Calculations on the recoil ejection of O from the surface of bare hexagonal La2O3(0001) (kick along the outward normal to the O atom, which has 3 O-La bonds to the surface and is outermost, 1.20 nm² cell at 0 K, one trajectory after a recoil of 10.56 eV) with r2SCAN molecular dynamics yield a maximum restoring force on the O atom of 4.45 eV/Å, a displacement of O along the outward surface normal at the maximum restoring force of 1.43 Å, a polar emission angle as the O comes clear of the surface of 1 deg, a parallel kinetic energy E_∥ of O on clearing the surface of 0.00 eV, a total kinetic energy of the slab atoms at the moment the O comes clear of 0.18 eV and a greatest atomic displacement in the substrate at the instant the recoiling O escapes of 0.26 Å.